DFT results

gas-phase reaction Zn(hmds)2 → Zn(hmds) + hmds, hmds: bis(trimethylsilyl)amido; PBE0-D3(BJ) (remark: not checked against measurements); bond dissociation energy at 298 K (as an enthalpy): 391.5 kJ/mol; reaction entropy at 298 K and 1 bar: 219 J/(mol K)
substrate-free HfO$_{2}$ film with a thickness of 2 cation layers, cut parallel to the (100) plane of the polar Pca21 crystal, polar axis [001], no adsorbates; LDA on r2SCAN+rVV10 geometries (remark: not checked against measurements); energy of the uncleaved crystal above the bulk monoclinic phase (space group P21/c): 48.6 meV per cation